Calculated properties

WVGeSi₃ [Amm2] by PET-MAD-S 1.6 (machine-learned potential) => formation energy -0.25 eV per atom
IrPTe [Pmn21] by PET-OMat-S+D3(BJ) (machine-learned potential) => formation energy -0.52 eV per atom
ZrNiSi [C2/m] by r²SCAN+rVV10 => formation energy -0.85 eV per atom
TaNbRuN3 [Amm2] by HSE06 (remark: doubtful: it includes the strain energy of another functional's geometry) => formation energy -0.59 eV per atom